{"formula": "a-InGaZnO₄ (cooling rate 3 K/ps)", "case": "O atom (bonded to 1 In, 1 Ga and 1 Zn; 2.47 Å from the defect) at interstitial H (charge -1; as H on metal; nearest metals Zn at 1.7 Å, In at 2.0 Å, Ga at 2.4 Å, Zn at 3.0 Å and Ga at 3.1 Å)", "xc": "LAK on r2SCAN geometries", "remark": "such values missed their lab check; a learned potential made the glass; usually not the lowest form at this charge", "quadrupole coupling C_Q of ¹⁷O [MHz]": 5.09}